First-principles data

formula; space group; theory; formation energy [eV per atom]
Zn7PbSe7Te; P3m1; GGA-PBEsol; -0.55
Sc2FeGaC; P4/mmm, #123; r²SCAN; -0.49
Ge2SiC; R3m, #160; r²SCAN; 0.43
InAl3PAs3; P3m1, #156; GGA-PBEsol; -0.37
GaBP2; R3m, #160; PET-OMat-S (machine-learned potential); -0.17
Mo3Rh4Co; Cmm2, #35; r²SCAN; 0.00
CoNi3Ge2Si2; Amm2, #38; SevenNet-0 (machine-learned potential); -0.33
Ti2Ag5; I4/mmm, #139; MACE-MPA-0 (machine-learned potential); -0.04
InCrO2; C2/m, #12; r²SCAN; -1.88
La6CuPdAl6Si4; P-62m, #189; PET-MAD-S 1.6 (machine-learned potential); -0.66
NbInF3; Pm-3m, #221; SCAN; -1.80
Au2Al2SeTe3; C2; r²SCAN; -0.40